With GGA-PBEsol, we obtain for ordered Rb₀.₇₅Na₀.₂₅F (No. 221) (remark: doubtful: the cell and its end members may not have kept one structure) an energy relative to the composition-weighted average of NaF and RbF in their Fm-3m forms of 83.80 meV/atom.